{"compound": "KCN", "space_group": "R3m", "system": "at 10 GPa", "method": "HSE06", "mean electron effective mass [m_e]": 0.70}
{"compound": "Mg5SeTe4", "space_group": "I-4", "method": "GLLB-SC", "mean electron effective mass [m_e]": 0.21}
{"compound": "Ga₄Al₄Te₃SeS₄", "space_group": "P3m1", "system": "-4.5% axial strain in the [112̄0] direction", "method": "LDA", "remark": "doubtful", "mean electron effective mass [m_e]": 0.43}
{"compound": "C₇H₆N₂", "space_group": "P2₁", "system": "under 1 GPa pressure", "method": "r²SCAN", "remark": "doubtful", "mean electron effective mass [m_e]": 2.89}
{"compound": "CdSnCl₆", "space_group": "P312", "method": "PBEsol", "mean electron effective mass [m_e]": 0.29}
{"compound": "Mg₂ZrPbO₆", "space_group": "R3", "system": "(0001) biaxial strain, ε_∥ = +3%, ε_⊥ = 0", "method": "SCAN", "mean electron effective mass [m_e]": 0.55}
{"compound": "Mg2CdZnTe4", "space_group": "I-42m", "system": "-2% biaxial strain in the (001) plane", "method": "r²SCAN", "mean electron effective mass [m_e]": 0.16}
{"compound": "RbSrRhF6", "space_group": "F-43m", "method": "MN15-L", "mean electron effective mass [m_e]": 1.34}
{"compound": "Ca₆W₂N₆O", "space_group": "R3̄", "system": "under 6 GPa pressure", "method": "r²SCAN", "mean electron effective mass [m_e]": 1.45}
{"compound": "CsPbSb", "space_group": "P6₃mc", "method": "r²SCAN", "mean electron effective mass [m_e]": 0.28}
{"compound": "Cs2PdSe2", "space_group": "Immm", "method": "WC", "mean electron effective mass [m_e]": 0.92}
{"compound": "BePbHgSe₃", "space_group": "Cm", "method": "r²SCAN", "mean electron effective mass [m_e]": 0.35}